DFT results

Compound & Symmetry & Case & Theory & Remark & Result \\
\hline
beta-N₄Si₃ & - & vacancy on the N sublattice (V_N), charge 0, spin 1/2, on the N site with 3 Si at a mean 1.73 Å, about Cs symmetry, nucleus: Si with 3 N at 1.75 to 1.77 Å, 2.99 Å from the atom with the most spin & PBEsol on HSE06 geometries & - & net spin on the atom (in its Voronoi cell) 0.108 electrons \\
diamond cubic Si & - & Ca interstitial defect (Caᵢ), charge +1, spin 1/2, about C3v symmetry, nucleus: Si with 4 Si at 2.31 to 2.51 Å and 1 Ca at 2.55 Å, 2.55 Å from the atom with the most spin & DD-PBE0 on HSE06 geometries & probably depends on the cell's size & net spin on the atom (in its Voronoi cell) 0.022 electrons \\
monoclinic HfO2 & P21/c & vacancy of O next to a vacancy of O, charge +1, spin 1/2, on the O site with 4 Hf at a mean 2.20 Å and the O site with 3 Hf at a mean 2.08 Å, about C1 symmetry, nucleus: Hf with 6 O at 2.03 to 2.23 Å, 5.19 Å from the atom with the most spin & hybrid DFT (HSE06) & - & net spin on the atom (in its Voronoi cell) 0.032 electrons; net p spin on the atom (in its PAW sphere) 0.001 electrons; net d spin on the atom (in its PAW sphere) 0.009 electrons \\
3C-CSi & - & interstitial Si (Siᵢ), 3C polytype, charge +1, spin 1/2, about Cs symmetry, nucleus: Si with 4 C at 1.85 to 1.97 Å and 1 Si at 2.48 Å, 2.48 Å from the atom with the most spin, mean of 2 alike & hybrid DFT (HSE06) & this charge is never the stable one; the state is in doubt & net spin on the atom (in its Voronoi cell) 0.040 electrons; net s spin on the atom (in its PAW sphere) 0.003 electrons; net p spin on the atom (in its PAW sphere) -0.002 electrons; net d spin on the atom (in its PAW sphere) 0.016 electrons \\
alpha-quartz O₂Si & P3₂21, No. 154 & Au substitutional on Si (Au_Si), charge +1, spin 1, about C1 symmetry, nucleus: Au with 4 O at 1.87 to 1.89 Å, part of the defect and with the most spin & r2SCAN on HSE06 geometries & - & net spin on the atom (in its Voronoi cell) 0.401 electrons \\
zincblende GeSi & - & vacancy on the Ge sublattice (V_Ge), an ordered alloy, charge -3, spin 1/2, about C2v symmetry, nucleus: Si with 4 Ge at 2.41 to 2.46 Å, 4.39 Å from the atom with the most spin, mean of 2 alike & hybrid DFT (HSE06) & a lower, rearranged state exists; the state is in doubt & net spin on the atom (in its Voronoi cell) 0.044 electrons; net s spin on the atom (in its PAW sphere) 0.005 electrons; net p spin on the atom (in its PAW sphere) 0.015 electrons; net d spin on the atom (in its PAW sphere) 0.001 electrons \\
θ-Al₂O₃ & - & aluminum–oxygen divacancy (V_Al–V_O), charge 0, spin 1/2, on the Al site with 4 O at a mean 1.77 Å and the O site with 3 Al at a mean 1.83 Å, about Cs symmetry, nucleus: Al with 4 O at 1.73 to 1.80 Å, 3.21 Å from the atom with the most spin & hybrid DFT (HSE06) & - & net spin on the atom (in its Voronoi cell) -0.001 electrons \\
monoclinic O₂Zr & - & Cl–vacancy defect pair (Cl_O–V_O), charge -2, spin 1/2, on the O site with 4 Zr at a mean 2.21 Å and the O site with 3 Zr at a mean 2.09 Å, about C1 symmetry, nucleus: Zr with 6 O at 2.08 to 2.28 Å, 3.28 Å from the atom with the most spin & hybrid DFT (HSE06) & - & net spin on the atom (in its Voronoi cell) 0.086 electrons; net s spin on the atom (in its PAW sphere) 0.007 electrons; net p spin on the atom (in its PAW sphere) 0.001 electrons; net d spin on the atom (in its PAW sphere) 0.047 electrons; net f spin on the atom (in its PAW sphere) 0.001 electrons \\